| formula | symmetry | system | method | remark | result |
|---|---|---|---|---|---|
| Mg₆MnO₈ | #225 | - | r²SCAN | - | largest on-site spin moment 2.676 μ_B |
| cubic double perovskite Sr₂AlNbO₆ | - | palladium-on-niobium substitution, substituted fraction x = 1/4 | DFT-LDA | doubtful | total spin moment ms of the cell 0.406 μ_B; largest on-site spin moment 0.076 μ_B |
| MgB(11-20) surface | #166 | 9.4 Å slab | HISS | - | calculated VBM–CBM gap 0.00 eV |
| D019 Fe₃Sn | - | indium-on-iron substitution, substituted fraction x = 1/18 | r2SCAN+rVV10 | - | mean density of states in a window of roughly ±0.4 eV centred on EF 0.529 states/eV per atom; DOS spin polarization near EF -36.59 %; total spin moment ms of the cell 45.48 μ_B; largest on-site spin moment 2.829 μ_B |
| Zn2HfO4 | Pbam | (010) surface, 14.4 Å film | TASK | - | ionization potential 5.87 eV |
| ordered LiCdInTe₂.₅Se₀.₅ | #1 | - | GGA-PBEsol | - | bulk elastic modulus 30 GPa |
| RhCo₅Ni₄ | #1 | palladium-on-nickel substitution (site 2 of 4), substituted fraction x = 1/12 | r²SCAN | - | ΔE_sub 0.27 eV |
| AgCu₂Al | #59 | - | r2SCAN-L | doubtful: it includes the strain energy of another functional's geometry | formation energy per atom -0.06 eV atom⁻¹ |
| Zr2TaC2N | P3m1 | - | r²SCAN | - | unit cell dimension a 3.251 Å; c-axis lattice parameter 7.947 Å; ρ 9.166 g/cm³; mean distance to the closest neighbouring atom 2.257 Å; minimum atomic pair distance r_min 2.196 Å |
| Ca₂Ni₂Ga₃(100) surface | #12 | 4.5 Å slab | GGA-PBEsol | - | electron work function 2.69 eV |
| Ag8AlGa3 | Cm | - | GGA-PBEsol | - | average distance from Al to its 12 nearest neighbors 2.838 Å; average distance from Ga to its 12 nearest neighbors 2.847 Å |
| TaPtZn₂ | #99 | - | PET-OMat-S (machine-learned potential) | - | cell volume per atom 15.4 Å^3/atom |
| AgTaCl₆ | #148 | - | N12 | - | calculated largest energy gap near the Fermi level 2.300 eV; calculated energy separation between the highest filled and lowest empty states 2.300 eV |
| Al₂B₂PSbAs₂ | #1 | - | GGA-PBEsol | doubtful: it relaxed to a cell whose proportions differ from the given one's by over 8% | cell volume per atom 18.5 Å^3/atom |
| ordered Cs₀.₂₅K₀.₇₅NaSe₀.₅Te₀.₅ | #107 | - | GGA-PBEsol | - | G_VRH 10.04 GPa; modulus of elasticity (Hill average) 25.69 GPa; highest Γ-point phonon frequency of the simulation cell 210.8 cm⁻¹; formation energy referenced to the P4mm phases of K₂Na₂SeTe and Cs₂Na₂SeTe 5.378 meV/atom; polycrystalline Poisson's ratio ν (Hill average) 0.280; polycrystalline longitudinal elastic wave velocity vl 3.189 km s⁻¹ |
| Li4CuNBr2 | Immm | - | TM | - | calculated Eg (direct) 1.190 eV |
| Ti2Ni-type Hf₂Rh | - | titanium-on-hafnium substitution (6-fold site), substituted fraction x = 1/16 | GGA-PBEsol | - | mean density of states in a window of roughly ±0.4 eV centred on EF 0.978 states/eV per atom |
| Ta₂NbWS₈ | #156 | neutral sulfur vacancy defect (site 8 of 8), 48-atom supercell, referenced to the pure elements | HSE | doubtful: it includes the strain energy of another functional's geometry | formation energy E_f 3.60 eV |
| SrMg2Ag4 | I4/mmm | (100) surface, 14.3 Å film | HSE | doubtful: it includes the strain energy of another functional's geometry | E_surf 0.86 J/m² |
| MgCd5Te6 | P-4m2 | neutral Cd vacancy (site 2 of 3), 24-atom cell, from the pure elements | r2SCAN+D3(BJ) | - | formation energy E_f 3.04 eV |
| VNi₅ | #65 | - | GGA-PBEsol | - | mean density of states in a window of roughly ±0.4 eV centred on EF 1.127 states/eV per atom |
| Au₉In₃Bi₂Sb | #146 | - | GGA-PBEsol | - | calculated VBM–CBM gap 0.00 eV |
| Pt₄NiPd₃Ge₄ | #121 | - | r²SCAN | doubtful: the cell and its end members may not have kept one structure | formation energy referenced to the P4/nmm phases of PtNiGe and PtPdGe 10.30 meV/atom |
| LiLa₂FeO₆ | #148 | neutral lithium self-interstitial, simulation box of 40 atoms | r²SCAN | not the ground state | largest atomic shift in the host crystal 0.519 Å |